Simulation summary

DFT-r2SCAN predicts that NaCuS (No. 194) has a formation energy of -0.81 eV/atom. rVV10 predicts that P2SSe2 (No. 12) has a formation energy of -0.03 eV/atom.